RPA@r2SCAN gives TiGeSi2O8 (space group Immm, #71) an alloy formation enthalpy from the Cmmm parent compounds GeSiO4 and TiSiO4 of 25.92 meV atom⁻¹.